First-principles data

## a-InGaZnO₄ at a low density of 5.24 g/cm³, O atom (bonded to 2 In and 1 Ga at 1.89 to 2.14 Å), defect-free, melt-quenched sample 1
r2SCAN results
remark: such values missed their lab check; a learned potential made the glass
¹⁷O quadrupole coupling C_Q (eQV_zz/h): 4.84 MHz
quadrupolar asymmetry: 0.37